amorphous InGaZnO4 (cooled at 270 K/ps), O atom (bonded to 1 In, 2 Ga and 1 Zn; 2.82 Å from the defect) at interstitial H (charge -1; as H on metal; nearest metals Ga at 1.6 Å, Zn at 2.5 Å, Zn at 2.8 Å, Ga at 3.1 Å and Ga at 3.2 Å) / DFT (r2SCAN) (remark: such values missed their lab check; a learned potential made the glass; usually not the lowest form at this charge) / ¹⁷O quadrupolar coupling constant C_Q: -1.74 MHz / electric field gradient asymmetry parameter: 0.83